Simulation summary

hexagonal zirconium tungsten nitride (ZrWN2) (space group P-6m2, No. 187), W_Zr^{×} defect, 32-atom host supercell / DFT (PBEsol) / DOS near EF (about ±0.4 eV) 0.402 states/eV per atom
rutile WO2 (space group P4_2/mnm, No. 136), S_O defect, x_S = 6.25% / DFT (PBEsol) (remark: doubtful: the cells may differ in a second way, such as a distortion that only some of them made, so their differences needn't come from the stated change) / DOS near EF (about ±0.4 eV) 0.303 states/eV per atom
Hf3AlCN (space group P-3m1), B substituting for C, 1 in 8 / r2SCAN meta-GGA (remark: doubtful: the average over energy may be far from the value at the Fermi level itself, and can even change the other way) / DOS near EF (about ±0.4 eV) 0.335 states/eV per atom
tetragonal zirconium nickel copper silicide (ZrNiCuSi2) (space group I-4m2, No. 119) / HSEsol / DOS near EF (about ±0.4 eV) 0.213 states/eV per atom
cubic vanadium rhodium silicide (V6RhSi) (space group Pm-3, No. 200) / rev-vdW-DF2 / DOS near EF (about ±0.4 eV) 1.142 states/eV per atom
monoclinic La4IrSe2S (space group P2/m, No. 10) / vdW-DF-C09 / DOS near EF (about ±0.4 eV) 0.677 states/eV per atom
FeIr3 (space group Pm-3m), Mo substituting for Fe, 11.1% Mo / optB88-vdW / DOS near EF (about ±0.4 eV) 1.118 states/eV per atom / spin polarization ratio near the Fermi energy 13.93 % / total magnetization of the cell 24.1 μB / maximum site-projected spin moment 2.634 μB
tetragonal Ba2La4Sb3O2 (space group I4/mmm, No. 139) / r2SCAN meta-GGA / DOS near EF (about ±0.4 eV) 0.400 states/eV per atom